Compound & Case & Functional & Magnesium-25 quadrupole coupling constant eQV_zz/h [MHz] & ∫(ρ↑ − ρ↓) dV over the atom's Voronoi cell [electrons] \\
\hline
magnesium oxide & point defect Hg$_\text{Mg}$, charge +1, spin 1/2, about D4h symmetry, nucleus: Mg with 6 O at 1.99 to 2.12 Å, 4.28 Å from the atom with the most spin, mean of 2 alike & PBEsol on HSE06 geometries & -6.16 & -0.001 \\